Crystal  Space group  Method  Calculated E_g [eV]
Ag2BiPbRb4  Amm2  r2SCAN+rVV10  0.00
HgPbTh  P4/nmm  DFT-PBEsol  0.00
Tl4SrSe3  I4/mcm  DFT-HSE06  0.61
CsNaPdP2  C2/m  DFT-HSE06  1.74